Calculated properties

brookite titania (biaxially strained by -1.5% in the (100) plane) was studied in GFN1-xTB (tight binding), where its lowest zone-centre optic mode frequency (negative when imaginary) equals 90.03 1/cm.
CaMgTi₂O₆ in I4̄2m, tetragonal was studied in MACE-MPA-0 (machine-learned potential), where its lowest zone-centre optic mode frequency (negative when imaginary) equals -204.3 1/cm.
Within DFT-LDA, Ba₂ZrTiO₆ in P4mm, tetragonal (-2% [100] uniaxial strain) is found to have a lowest zone-centre optic mode frequency (negative when imaginary) of 92.67 1/cm.
L12 Ni3Pt in Pm-3m was studied in SevenNet-0 (machine-learned potential), where its lowest zone-centre optic mode frequency (negative when imaginary) equals 126.5 1/cm.
Within MACE-MPA-0 (machine-learned potential), Zr₃W₃C₅ in Cm, monoclinic is found to have a lowest zone-centre optic mode frequency (negative when imaginary) of 108.0 1/cm.
zirconium dioxide in P4₂/nmc, tetragonal (+2% [001] uniaxial strain, lateral dimensions fixed) was studied in CHGNet 0.3.0 (machine-learned potential), where its lowest zone-centre optic mode frequency (negative when imaginary) equals -104.2 1/cm.
Within GGA-PBEsol, ordered AlP₀.₅As₀.₅ in R3m, rhombohedral is found to have a lowest zone-centre optic mode frequency (negative when imaginary) of 85.20 1/cm and an average ε∞ of 8.931.
Within GGA-PBEsol, Li₂NaSb in Fm3̄m, cubic (at the lattice parameters of Li₂NaBi) is found to have a lowest zone-centre optic mode frequency (negative when imaginary) of 124.6 1/cm.
Within PET-OMAD-S (machine-learned potential), cubic calcium titanium oxide in Pm3̄m, cubic (at 8 gigapascals) is found to have a lowest zone-centre optic mode frequency (negative when imaginary) of -108.3 1/cm.
cadmium metastannate in R32, rhombohedral (biaxially strained by +1.5% in the (0001) plane) was studied in r²SCAN, where its lowest zone-centre optic mode frequency (negative when imaginary) equals 78.24 1/cm.
NbSiC₂ in P3m1, trigonal was studied in GGA-PBEsol, where its lowest zone-centre optic mode frequency (negative when imaginary) equals 143.5 1/cm.
Within r²SCAN, BaPd₂Sb₂ in P4/mmm, tetragonal (at the lattice parameters of BaPd₂As₂) is found to have a lowest zone-centre optic mode frequency (negative when imaginary) of 65.25 1/cm.
ordered In₀.₈Ga₀.₂Sb in R3m, rhombohedral was studied in PET-OMAD-S (machine-learned potential), where its lowest zone-centre optic mode frequency (negative when imaginary) equals 25.41 1/cm.
alpha-rhombohedral boron (-1.5% [11̄00] uniaxial strain) was studied in GGA-PBEsol, where its lowest zone-centre optic mode frequency (negative when imaginary) equals 488.2 1/cm, its average ε∞ equals 9.568 and its long-wavelength index of refraction (isotropic average) equals 3.093. In the lab, unstrained B (beta-rhombohedral, R-3m) shows an electronic permittivity of 8.4 (polycrystal, short-wavelength side of the 21 um absorption band). In the lab, unstrained B (phase not stated) shows a refractive index of 3.4.
Within DFT-LDA, zirconium orthosilicate in Cmmm, orthorhombic is found to have a lowest zone-centre optic mode frequency (negative when imaginary) of 128.5 1/cm, an average ε∞ of 4.553 and a long-wavelength index of refraction (isotropic average) of 2.134. When ZrSiO4 (phase not stated) is measured, the electronic permittivity is 3.8 (from refractive index squared). When ZrSiO4 (zircon, I41/amd) is measured, the refractive index is 1.92 (at 589 nm, 293 K).
BaSr₂Nb₃O₉ in P4/mmm, tetragonal was studied in MACE-MPA-0 (machine-learned potential), where its lowest zone-centre optic mode frequency (negative when imaginary) equals 46.08 1/cm.
Within PET-OMat-S (machine-learned potential), Al₃As₂Sb in P3m1, trigonal is found to have a lowest zone-centre optic mode frequency (negative when imaginary) of 51.52 1/cm.
La₂Mg₁₇ in R3̄m, rhombohedral was studied in PET-OMat-S (machine-learned potential), where its lowest zone-centre optic mode frequency (negative when imaginary) equals 61.52 1/cm.
Within GGA-PBE, LiAu₂ in P3̄m1, trigonal (biaxially strained by +3.6% in the (0001) plane) is found to have a lowest zone-centre optic mode frequency (negative when imaginary) of 37.99 1/cm.
Within PET-OMat-S (machine-learned potential), GaAl₂ in P3̄m1, trigonal (biaxially strained by +2.4% in the (0001) plane) is found to have a lowest zone-centre optic mode frequency (negative when imaginary) of 58.32 1/cm.
GaY2H9 in P-3m1 was studied in PET-OMat-S (machine-learned potential), where its lowest zone-centre optic mode frequency (negative when imaginary) equals -291.1 1/cm.
An ultrathin sheet of GaSbSe₂Te (biaxially strained in plane by +1.5%) was studied in GGA-PBE, where its lowest zone-centre optic mode frequency (negative when imaginary) equals -32.17 1/cm.
Within PET-MAD-S 1.6 (machine-learned potential), ordered Ga₀.₅Al₀.₅N in R3m, rhombohedral (biaxially strained by +2% in the (112̄0) plane) is found to have a lowest zone-centre optic mode frequency (negative when imaginary) of 186.6 1/cm.
BaMgGa₄ in Pmmm, orthorhombic was studied in MACE-MPA-0 (machine-learned potential), where its lowest zone-centre optic mode frequency (negative when imaginary) equals 25.92 1/cm.